Computed values

PbLiBr3 (space group P21/m, monoclinic), Ga substitutional on Pb (GaPb), on 1 of 6 sublattice sites
functional: r²SCAN
total magnetic moment per cell: 1 Bohr magnetons
maximum site-projected spin moment: 0.379 Bohr magnetons

LiCaMgSiN3 (space group C2/m), C substituting for N (4-fold site), 1 in 12
functional: PBEsol
total magnetic moment per cell: 1 Bohr magnetons
maximum site-projected spin moment: 0.325 Bohr magnetons

lanthanum stannate pyrochlore, rhenium-for-tin substitution, substituted fraction x = 1/8
functional: PBEsol
total magnetic moment per cell: 3 Bohr magnetons

MnGdCsSe3 (space group Cmcm, orthorhombic), I substitutional on Se (ISe) (next to 2 Mn), on 1 of 18 sublattice sites
functional: r²SCAN
remark: not the ground state
total magnetic moment per cell: 71 Bohr magnetons
maximum site-projected spin moment: 7.048 Bohr magnetons

C40 CrSi2, Mn substitutional on Si (MnSi), on 1 of 18 sublattice sites
functional: r2SCAN+rVV10
total magnetic moment per cell: 4.964 Bohr magnetons
maximum site-projected spin moment: 3.319 Bohr magnetons

GaAl6P6As (space group R3m), neutral Al vacancy (site 3 of 6), 42-atom cell
functional: PBEsol
remark: doubtful: the moment doesn't fit the electron count, so bands are partly filled on this k-mesh
total magnetic moment per cell: 0.753 Bohr magnetons
maximum site-projected spin moment: 0.240 Bohr magnetons

scheelite-type ScVO4 (space group I41/a), La substituting for V, 1 in 8
functional: AM05
total magnetic moment per cell: 0.000 Bohr magnetons
maximum site-projected spin moment: 0.001 Bohr magnetons

Na3AsSe3 (space group R3c, rhombohedral), Sn substitutional on As (SnAs), on 1 of 4 sublattice sites
functional: WC
remark: doubtful: the moment doesn't fit the electron count, so bands are partly filled on this k-mesh
total magnetic moment per cell: 0.750 Bohr magnetons
maximum site-projected spin moment: 0.118 Bohr magnetons

elpasolite CuNaK2F6, O substitutional on F (OF), doped with 16.7% oxygen
functional: PBEsol
total magnetic moment per cell: 1.009 Bohr magnetons
maximum site-projected spin moment: 0.321 Bohr magnetons

Ga7P2As3Sb2 (space group P1), neutral As vacancy (site 3 of 3), 28-atom cell
functional: HSE06
remark: doubtful
total magnetic moment per cell: 0.000 Bohr magnetons
maximum site-projected spin moment: 0.000 Bohr magnetons

WNiO4 (space group P2/c, monoclinic), Li substitutional on Ni (LiNi), on 1 of 4 sublattice sites
functional: optPBE-vdW
remark: not the ground state
total magnetic moment per cell: 5 Bohr magnetons
maximum site-projected spin moment: 1.336 Bohr magnetons

rocksalt BaO (space group Fm-3m, cubic), Zr substitutional on Ba (ZrBa), on 1 of 16 sublattice sites
functional: r²SCAN
remark: doubtful
total magnetic moment per cell: 0.419 Bohr magnetons
maximum site-projected spin moment: 0.008 Bohr magnetons